First-principles data

crystal & system & method & mean number of hydrogen bonds donated to the outer waters & mean number of hydrogen bonds accepted from the outer waters \\
\hline
C$_{6}$H$_{6}$NO$_{2}$⁺ cation in water & singlet, protonated at carboxyl O and ring N; ligand, in any protonation state: picolinate & B3LYP-D4/C-PCM with 12 explicit outer waters & 2 & 1.7 \\
C$_{2}$HO$_{4}$(1−) (solvent: water) & singlet, protonated at carboxyl O; ligand, in any protonation state: oxalate & B3LYP-D4/C-PCM with 12 explicit outer waters & 0.3 & 4.7 \\
aqueous H2O2 & singlet, protonated at O ×2; ligand, in any protonation state: peroxide & B3LYP-D4/C-PCM with 12 explicit outer waters & 2 & 3 \\
C$_{7}$H$_{5}$N$_{2}$(1−) (solvent: water) & singlet; ligand, in any protonation state: benzimidazole & B3LYP-D4/C-PCM with 12 explicit outer waters & 0.0 & 4 \\